RPBE predicts that CoCu [#59] (remark: doubtful) has a Fermi-surface average of v$_{F}$ of 3.077 10⁵ m/s.
revPBE+D3(BJ) gives hcp Cd (remark: doubtful) a Fermi-surface average of v$_{F}$ of 13.56 10⁵ m/s.
PBE+SOC gives CsCl-type CaPd [#221] (remark: doubtful) a Fermi-surface average of v$_{F}$ of 6.304 10⁵ m/s.
r2SCAN gives β-brass (CuZn) (remark: doubtful) a Fermi-surface average of v$_{F}$ of 14.01 10⁵ m/s.
revTPSS predicts that AlAsBiP [#25] (at 2 GPa) has a Fermi-surface average of v$_{F}$ of 5.780 10⁵ m/s.
revTPSS predicts that MoNb [#221] (remark: doubtful) has a Fermi-surface average of v$_{F}$ of 8.435 10⁵ m/s.
PBE gives B2 CoFe (remark: doubtful) a Fermi-surface average of v$_{F}$ of 3.559 10⁵ m/s.
r2SCAN predicts that HfSi [Fm-3m] (remark: doubtful) has a Fermi-surface average of v$_{F}$ of 4.316 10⁵ m/s.
r2SCAN gives bcc Sb (remark: doubtful) a Fermi-surface average of v$_{F}$ of 14.79 10⁵ m/s and an energy per atom referenced to the Pm-3m structure of 271.3 meV atom⁻¹.
PBE+D3(BJ) predicts that As$_{2}$PbSi [#160] (remark: doubtful) has a Fermi-surface average of v$_{F}$ of 4.604 10⁵ m/s.
PBE+rVV10L predicts that NiAs-type MnTe has a Fermi-surface average of v$_{F}$ of 2.869 10⁵ m/s and a largest local spin magnetic moment μ$_{spin}$ of 3.941 μ_B. Measurements on it find an ordered moment of 5 μB (NiAs type, for Mn).
PBE gives Fe$_{3}$Ni [#221] (with the lattice vectors of Fe$_{3}$Pt) (remark: doubtful) a Fermi-surface average of v$_{F}$ of 2.452 10⁵ m/s.